PBEsol on HSE06 geometries run on rutile GeO2 in P42/mnm, Cd on Ge's site, charge 0, spin 1, about D2h symmetry, nucleus: O with 3 Ge at 1.88 to 1.89 Å, 4.36 Å from the atom with the most spin, mean of 2 alike (remark: not a gapped ground state in this method) finished: ¹⁷O isotropic hyperfine coupling constant = -4.19 MHz, axial component of the ¹⁷O hyperfine tensor, (A∥ − A_iso)/2 = -2.64 MHz, eQV_zz/h at the ¹⁷O nucleus = 7.75 MHz, N↑ − N↓ in the atom's Voronoi cell = 0.034 electrons
LAK with a full core hole on r2SCAN geometries run on amorphous In-Ga-Zn-O (In:Ga:Zn = 1:2:1), O atom (neighbours Ga at 1.81 Å (which has 4 O), In at 2.07 Å (4 O), In at 2.42 Å (6 O); 2.03 Å from the defect) at an O vacancy (charge +2; the missing O was bonded to 1 In and 2 Ga; nearest metals Ga at 2.0 Å, In at 2.4 Å, Ga at 3.0 Å, Ga at 3.1 Å and Ga at 3.2 Å), spectrum broadened by 1 eV, photon energies calibrated using the experimental ZnO peak (remark: not checked against measurements; a learned potential made the glass) finished: peak absorption cross section at the oxygen K edge (1st peak out of 4) = 1.05 Mb, O K-edge absorption cross section at the 2nd of 4 peaks = 0.69 Mb, photoabsorption cross-section σ at the 3rd of 4 O K-edge peaks = 0.68 Mb, oxygen K-edge X-ray absorption cross section at peak 4 of 4 = 0.44 Mb
PBEsol ΔSCF on HSE06 geometries run on a-ZrO₂-coated a-Al₂O₃, O atom (bonded to 3 Zr at 2.03 to 2.27 Å; 1.7 Å from the defect's centre; 2.6 Å into the amorphous ZrO2 from the interface) at an O vacancy (charge 0; 4.1 Å into the amorphous ZrO2 from the interface) in a stack (remark: atoms' shifts narrowly missed their lab check; one small model of the interface; includes a wider rearrangement of the stack) finished: oxygen 1s binding energy minus its average over the interior of the amorphous ZrO₂ lacking the defect = 0.22 eV, ΔE_init(O 1s) relative to the mean binding energy inside defect-free a-ZrO₂ = 0.28 eV, ΔBE(O 1s), final-state component, w.r.t. avg. BE inside defect-free a-ZrO₂ = -0.06 eV
PBEsol ΔSCF on r2SCAN+rVV10 geometries run on hydroxylated monoclinic HfO2(-111), with 2.3 terminal OH and 2.3 bridging OH per nm², C atom (in C3H8HfN; bonded to 3 H and N) of the adsorbed product of the step O-H* + (O)2Hf(NEtMe)2* → (O)3Hf(NEtMe)* + HNEtMe (earlier: Hf(NEtMe)4 binds at O-H and loses NEtMe as HNEtMe, then the grafted group loses NEtMe as HNEtMe to another O-H), coverage 0.76 per nm² (remark: not checked against measurements; the product may have lower forms) finished: C 1s core-level shift (CLS) vs. C bonded to 3 H and N in gas-phase TEMAH, averaged over 4 such atoms = -0.05 eV
DD-PBE0 on HSE06 geometries run on 4H-SiC, molybdenum atom occupying a silicon lattice site (Mo_{Si}), 4H polytype, charge -1, spin 3/2, on the quasi-cubic site of Si, about Cs symmetry, nucleus: Si with 4 C at 1.85 to 1.92 Å, 3.12 Å from the atom with the most spin (remark: the isotropic part lacks core polarization) finished: Fermi-contact hyperfine coupling a for silicon-29 = -16.1 MHz, b(²⁹Si) (A∥ = a + 2b) = -0.72 MHz
r2SCAN+rVV10 run on tetragonal (P42/nmc) Hf0.5Zr0.5O2 with Gd on 12.5% of the cation sites and F on 6.25% of the anion sites, stress-free, one quasi-random Hf14Zr14Gd4O60F4 cell (remark: this method missed its lab check) finished: relative energy with respect to the ferroelectric Pca2_1 phase = 29.5 meV per formula unit
PBEsol on HSE06 geometries run on SiO2 on Si3N4, N dangling bond (backed by two Si) (charge +1; spin moment 2 μB; 4.5 Å into the amorphous Si3N4 from the interface; nearest its centre are N at 0.0 Å, Si at 1.7 Å and Si at 1.7 Å) in a stack (remark: atoms' shifts narrowly missed their lab check; one small model of the interface; its carriers may lie in a trap of the stack's own; this charge may be bound only by the small cell) finished: defect-induced initial-state N 1s CLS of a single atom at 0.0 Å from the centre of the defect = 0.43 eV, defect-induced Si 2p BE shift without final-state effects (one atom 1.7 Å from the defect center, lower signed value of the 2 site types there) = 0.07 eV, initial-state ΔBE(Si 2p) due to the defect (single atom, higher ΔBE of 2 site types 1.7 Å from defect center) = 0.28 eV, defect-induced initial-state N 1s binding-energy shift averaged over 3 atoms 2.8 Å from the defect center (lower-valued of 2 site types at that distance) = 0.31 eV, initial-state ΔBE(N 1s) due to the defect (single atom, higher ΔBE of 2 site types 2.8 Å from defect center) = 0.87 eV, initial-state N 1s core-level shift (CLS) in binding energy due to the defect for a single atom at 2.9 Å from its centre (3rd highest in value of 3 inequivalent sites there) = 0.30 eV
r2SCAN+rVV10//rev-vdW-DF2 run on reaction Zr(CH3O)(MeCp)(CH3)* → Zr(MeCp)(CH3)* + CH3O* on Si-terminated ZrSi2(021) (axes c < a < b) (remark: this method puts whole depositions too far uphill) finished: surface reaction energy ΔE, each adsorbate in its own cell = -0.31 eV
HSE06 run on Ga₃AlP₄ in P4̄3m, platinum atom occupying an aluminum lattice site (Pt_{Al}), ordered alloy finished: nearest-neighbor Pt-P distance (charge state +1) = 2.30 Å, off-center displacement of Pt (charge state +1) = 0.22 Å, nearest-neighbor Pt-P distance (charge state 0) = 2.31 Å, off-center displacement of Pt (charge state 0) = 0.20 Å, nearest-neighbor Pt-P distance (charge state -1) = 2.32 Å, off-center displacement of Pt (charge state -1) = 0.01 Å
r2SCAN run on single Ag impurity atom in fluorosilicate glass (FSG) (SiOF) with 7% F, for q = 0, averaged over cells with only the lowest-energy site of each counted (remark: not checked against measurements; the glass is a bond-switching model) finished: solution energy relative to bulk Ag = 2.63 eV, insertion energy relative to an isolated Ag atom = -0.25 eV
TASK run on interstitial H near the interface of h-BN on monolayer WSe2, 3.3 Å into the h-BN from interface 2, bonded to 1 N at charge +1, bonded to 2 B at charge -1 (remark: one site in one model; includes a wider rearrangement of the stack; not converged with the cell's size; the same calculation in HSE06 missed its lab check) finished: (+1/-1) charge transition level above the VBM of monolayer WSe₂ = 1.29 eV
PBEsol ΔSCF on r2SCAN+rVV10 geometries run on hydroxylated wurtzite ZnO(0001), with 5.6 bridging OH per nm², N atom (bonded to 2 C, and to Zn of the surface) of intact adsorbed pyridine, coverage 0.92 per nm² (remark: the slab has an unscreened polarization field; the slab's own field lowers the top's lines by roughly 0.2 eV against the substrate's; a bond of the surface opens; less sure, as electrons probably drifted into a level that the hole pulls down) finished: EB(N 1s) (adsorbate-free surface E_vac = 0, calibrated to one experimental line) = 403.64 eV